Calculated properties

transition-state theory on r2SCAN+rVV10 gives the reaction O-H* + Ti(NMe2)4 → O-Ti(NMe2)3* + HNMe2 (Ti(NMe2)4 = tetrakis(dimethylamido)titanium) at a full inhibitor layer of butanethiol (bound by BuSH + OH* → C4H9S* + H2O; 2.7 per nm²) on amorphous TiO2 with 4.1 OH/nm² (1.46 nm² surface unit cell, gas-phase pressure of 10 Pa) (remark: not checked against measurements; a lower path may exist; a surface atom is drawn up, over an unknown barrier; from a constrained structure, not a true saddle; one patch of a glass that a learned potential made; the separated products may be too high; the top may be a constrained point on the way into the layer; with estimated vibrations) a log10(r_net / s⁻¹) per site at 150 °C, competing reactions neglected of -3.8, a log10(r_net / s⁻¹) per site at 250 °C, competing reactions neglected of -4.5 and a log10(r_net / s⁻¹) per site at 350 °C, competing reactions neglected of -4.9.

r2SCAN-D4//ωB97X-D3(BJ) predicts that the gas-phase abstraction Pt(MeCp)(CH3)3 + H → Pt(MeCp)(CH2)(CH3)2 + H2 (remark: the same calculation in ωB97M-V missed its lab check on activation energies) has an enthalpy barrier at 298 K with respect to the free reactants on the doublet potential energy surface of -3.1 kJ/mol.